{"formula": "amorphous InGaZnO4 of low density (5.53 g/cm³)", "case": "O atom (bonded to 2 In, 1 Ga and 1 Zn; 2.99 Å from the defect) at an O vacancy holding one H (charge -1; as H on metal; the missing O was bonded to 1 In, 1 Ga and 1 Zn; nearest metals Ga at 1.8 Å, Zn at 1.9 Å, In at 2.6 Å, Ga at 2.8 Å and Ga at 3.4 Å)", "xc": "HSE06 on r2SCAN geometries", "remark": "such values missed their lab check; a learned potential made the glass; metals trap two of the electrons, and in HSE06 such forms are almost never as stable as charge +1", "electric quadrupole coupling constant C_Q of the O-17 nucleus [MHz]": -2.14}